First-principles data

formula; space group; theory; largest atomic moment [μB]; magnetisation [T]; size of the spin polarisation at Fermi level [%]; lead of parallel spins over the best other order [meV per magnetic atom]
La3CuMn4O12; R32; r2SCAN+U; 3.29; 0.72; 100; 53